Simulation summary

Q: What does DFT-PBE give for Zr3N4 (I-43d, #220)?
A: The V/N is 16.1 Å³/atom.

Task: estimate the SevenNet-0 (machine-learned potential) result for MgZnNF (P-6m2).
Answer: formation energy -1.23 eV atom⁻¹